Computed values

Within r²SCAN, Ir substituting for Si (site 2 of 2) in FeSi2 in Cmce (1 in 16) (remark: doubtful) is found to have a computed gap between filled and empty levels of 0.122 eV.
A neutral Mg-site vacancy (next to 6 In and 2 Mg) in intermetallic Ca₃Mg₃In₈ in C2/m (supercell of 28 atoms) was studied in r²SCAN, where its density of states within about 0.4 eV of the Fermi level equals 0.323 states/eV per atom.
Within PBEsol, Y₄As₃Sb in Cmmm is found to have a volume of 24.9 Å³/atom.
Cd₂ZnSeTe₂ in Cmc2₁ was studied in r2SCAN+SOC, where its mean electron effective mass equals 0.10 m_e.
Within OFR2, neutral Sr on the Sb site in SrAu₄Sb (strontium gold antimonide) in F4̄3m (24-atom simulation cell, with respect to the elemental phases) (remark: doubtful: it includes the strain energy of another functional's geometry) is found to have a formation energy of -1.91 eV.
Ga4NP3 in Pmm2 was studied in HSE06, where its computed widest gap near the Fermi level equals 0.705 eV and its computed gap between filled and empty levels equals 0.705 eV.
intermetallic BaSrMg₂In₆ in C222 was studied in HSE06, where its transverse speed of sound in a polycrystal equals 2.280 km/s and its elastic Debye temperature equals 244.4 K.
Pb substituting for In (site 2 of 2) in La9In3N2 in P-3m1 (1 in 6) was studied in r²SCAN, where its substitution energy equals -0.35 eV.
Within r²SCAN, a (100) slab of intermetallic Np₂Rh₂In in P4/mbm (3.7 Å thick) is found to have a net magnetic moment of 1.63 μB/atom.
Within BEEF-vdW, Ag₄TeSe₃S₂ in Cm (remark: doubtful: it includes the strain energy of another functional's geometry) is found to have an energy of mixing from Ag4TeSe5 and Ag4TeS5 in the I4/m structure of 2.376 meV/atom.
The (100) surface of Mg5S4Se in I4/mmm (3.7 Å film) was studied in rSCAN (remark: doubtful: it includes the strain energy of another functional's geometry), where its surface energy equals 0.69 J/m2.
A (111) slab of intermetallic CrRh₃ in Pm3̄m (6.5 Å thick) was studied in r2SCAN+rVV10, where its density of states within about 0.2 eV of the Fermi level equals 1.187 states/eV per atom, its spin polarisation near the Fermi level equals 20.96 % and its largest spin moment on one atom equals 3.318 μB.
Within r²SCAN, intermetallic Pt₃Cu₂In in C2/m is found to have a density of states within about 0.4 eV of the Fermi level of 0.372 states/eV per atom.
Within PBEsol, a neutral Al-on-Ni antisite in Rh3NiAl4 in P4/mmm (32-atom cell) is found to have a density of states within about 0.4 eV of the Fermi level of 0.331 states/eV per atom.
Within r2SCAN+SOC, a (112̄0) slab of intermetallic Rh₃Cu in P6̄m2 (8.0 Å thick) (remark: doubtful: it includes the strain energy of another functional's geometry) is found to have a surface energy of 2.32 J/m2.
The (010) surface of SrS3 in Aea2 (8.1 Å film) was studied in MACE-MPA-0 (machine-learned potential), where its surface energy equals 0.25 J/m2.